crystal & symmetry & system & theory & surface formation energy [J/m²] \\
\hline
chalcopyrite MgSb$_{2}$Sn(1 1 0) slab & - & MgSb2Sn-terminated, with MgSb2Sn beneath & r2SCAN+rVV10 & 0.61 \\
O$_{3}$SrV(0 1 0) slab & #11 & O3SrV-terminated, with O3SrV beneath & r2SCAN+U & 0.74 \\
As$_{2}$BaO$_{8}$V(1 1 0) slab & #14 & Ba-terminated, with O beneath & r2SCAN+U & 0.48 \\
Ba2AgSi3 & Fddd & (011) surface, ending in Ag over Si & r2SCAN & 0.63 \\
Ba$_{2}$CoO$_{4}$(0 0 1) slab & #62 & Ba-terminated, with 2 O beneath & r2SCAN+U & 0.59 \\
Ba$_{2}$Li$_{3}$N$_{4}$Nb(1 0 0) slab & #15 & Li-terminated, with Ba beneath & r2SCAN & 0.86 \\
LaSe$_{6}$Y$_{3}$(3 0 -1) slab & #11 & Se-terminated, with 2 Se beneath & r2SCAN+rVV10 & 0.70 \\
Bi$_{2}$O$_{4}$Pd(0 0 1) slab & #130 & PdO$_{4}$-terminated, with 4 Bi beneath & r2SCAN & 0.50 \\
BiO$_{6}$RuSc(10-12) slab & #163 & terminated by 2 O, with O beneath & r2SCAN & 0.63 \\
Mg$_{2}$N$_{3}$Ta(0 1 0) slab & #36 & Mg2N3Ta-terminated, with Mg2N3Ta beneath & r2SCAN & 1.85 \\
AgLi$_{2}$Sn(1 1 0) slab & #216 & AgLi2Sn-terminated, with AgLi2Sn beneath & r2SCAN & 0.76 \\
Bi2GeSe4 & R-3m & (0001) surface, ending in Se over Bi & r2SCAN+rVV10 & 0.15 \\
SrCaPd2Sn4 & Amm2 & (010) surface, ending in SrCaPd2Sn4 over SrCaPd2Sn4 & r2SCAN & 0.84 \\
Ir$_{6}$MnW(1 0 0) slab & #123 & terminated by half a layer of MnIr, with 2 Ir beneath & r2SCAN & 2.96 \\
MnSe$_{4}$Zr$_{2}$(1 0 0) slab & #12 & terminated by half a layer of Mn, with 2 Se beneath & r2SCAN & 0.52 \\
Zn2Ge3O8 & P4332 & (210) surface, ending in O over half a plane of Zn and Ge2O3 & r2SCAN & 1.18 \\
GaPt$_{2}$Sn(1 0 0) slab & #11 & Ga-terminated, with Sn beneath & r2SCAN & 1.26 \\
Ir$_{2}$LaMg$_{5}$(0 1 0) slab & #71 & terminated by 2 Mg, with LaMgIr$_{2}$ beneath & r2SCAN & 0.93 \\
AlGa$_{7}$Sb$_{8}$(1 0 0) slab & #216 & terminated by half a layer of Ga, with 4 Sb beneath & r2SCAN+rVV10 & 0.87 \\
La$_{2}$O$_{2}$S$_{3}$Sn(0 1 0) slab & #62 & terminated by half a layer of SnS, with S beneath & r2SCAN & 0.68 \\
ditantalum silicide(1 0 1) slab & #140 & Ta-terminated, with Si beneath & r2SCAN & 2.78 \\
SrZn2 & Imma & (110) surface, ending in half a plane of Sr over Zn & r2SCAN & 0.91 \\
brownmillerite Ca$_{2}$FeMnO$_{5}$(0 0 1) slab & - & terminated by 2 O, with O beneath & r2SCAN+U & 1.20 \\
Heusler Fe2TiSn & Fm-3m & (110) surface, ending in Fe2TiSn over Fe2TiSn & r2SCAN & 1.62 \\
Sr2CaO3 & P-3m1 & (10-11) surface, ending in half a plane of Ca over O & r2SCAN & 1.03 \\
In6TeO12 & R-3 & (0001) surface, ending in 3 O over 3 O and 3 In & r2SCAN & 0.84 \\
Y2WO6 & P212121 & (001) surface, ending in O over O & r2SCAN & 1.26 \\
monostrontium ruthenate(0 1 0) slab & #20 & terminated by half a layer of Sr$_{2}$O$_{2}$, with 2 O beneath & r2SCAN & 1.07 \\
I$_{12}$La$_{6}$NaOs(10-10) slab & #148 & I-terminated, with I, I, La, I, La, I, I, La and NaOs beneath & r2SCAN+rVV10 & 0.24 \\
Mo$_{4}$Nb(1 1 0) slab & #12 & Mo-terminated, with Mo and Nb beneath & r2SCAN & 3.20 \\
Ge(SO3)2 & P21/c & (010) surface, ending in O over O, S, O and Ge & r2SCAN & 0.65 \\
double perovskite Ba$_{2}$CoO$_{6}$W(1 0 0) slab & - & terminated by half a layer of Ba, with O beneath & r2SCAN+U & 1.20 \\